- K5Li3O4 (#215): LDA (remark: doubtful: the cell and its end members may not have kept one structure) mixing energy relative to Li2O and K2O in the Fm-3m structure 300.5 meV per atom
- K3LiO2 (#224): HSE (remark: doubtful: the cell and its end members may not have kept one structure) mixing energy relative to Li2O and K2O in the Fm-3m structure 260.4 meV per atom